Compound, Symmetry, System, Method, Result
cubic perovskite KCoF3, -, -, G₀W₀@HSE06, least direct gap within one spin by G0W0 from HSE06 7.71 eV; splitting of the conduction edge between the spins by G0W0 from HSE06 0.00 eV; band gap by G0W0 from HSE06 7.67 eV; splitting of the valence edge between the spins by G0W0 from HSE06 0.00 eV
Ni2SeI, Pmmn, -, r²SCAN+rVV10, largest atomic moment 0.35 μB; magnetisation 0.11 T; size of the spin polarisation at Fermi level 10 %; lead of parallel spins over the best other order 0.0 meV per magnetic atom
LaNiIn2, Cmcm, -, r2SCAN meta-GGA, bulk modulus 72 GPa
TlAuThTe3, Cmcm, -, r²SCAN+rVV10, shear modulus 14 GPa; Young's modulus 36 GPa
KBe4AsSe3, Amm2, element: Be, "PET-MAD, harmonic (on a structure that the potential relaxed and DFT didn't)", "lowest optical phonon at Γ (negative if imaginary) by a learned potential 72 cm⁻¹; highest phonon at Γ without the LO shift by a learned potential 615 cm⁻¹; lowest phonon among the waves that double the cell (negative if imaginary) by a learned potential -54 cm⁻¹; most imaginary phonon (negative, or 0 if there is none) by a learned potential -54 cm⁻¹; top of the phonon spectrum by a learned potential 616 cm⁻¹"
NaNi2AlO6, Cm, no spin, r²SCAN+rVV10, bulk modulus 90 GPa
P2I7O6Cl5, P1, -, HSE06 hybrid DFT, calculated least direct gap 2.45 eV
Na3V2Te2O12, P1, -, r2SCAN meta-GGA, formation energy -1.85 eV/atom
Na3InO3, C2/m, -, DFT (PBE), net magnetic moment 0.00 μB/atom
RuBeAl2, Fm-3m, -, r2SCAN meta-GGA, formation energy -0.30 eV/atom
TcAl2, P6422, -, r2SCAN meta-GGA, density 5.90 g/cm³; energy above competing phases 39 meV/atom; cohesive energy 4.96 eV/atom; states at Fermi level 0.62 per eV per atom
TlSmS2, R-3m, -, r²SCAN+rVV10, formation energy -1.71 eV/atom